Task: estimate the harmonic transition-state theory on optB88-vdW//rev-vdW-DF2 result for cyclo[CH(O)CHCHCHCH]_ads → cyclo[CCHCH(O)CHCH]_ads + H_ads at the molybdenum (321) surface (remark: the same calculation in rev-vdW-DF2 missed its lab check on barriers).
Answer: log10 of the forward rate coefficient in s⁻¹ at 200 °C 5.0, log10 of the forward rate coefficient in s⁻¹ at 300 °C 6.4, log10 of the forward rate coefficient in s⁻¹ at 400 °C 7.4 and log10 k$_b$ (s⁻¹ per site, unit coverages) at 300 °C 4.3